[HSE06] Si vacancy near the SiO2-covered polar faces of 4H-SiC, 0.7 Å into the 4H-SiC from interface 1, the Si face, (0001), of 4H-SiC against SiO2, at a site bonded to 3 C + 1 O (remark: one site in one model; the defect moves or rebonds away from this site; includes a wider rearrangement of the stack; not converged with the cell's size; this method missed its lab check): 0/-2 trap level above the valence band edge of 4H-SiC = 2.29 eV, E_C − E(0/-2) for 4H-SiC = 0.85 eV, 0/-2 trap level above the valence band edge of amorphous SiO2 = 4.46 eV, (0/-2) charge transition level below the CBM of amorphous SiO2 = 3.01 eV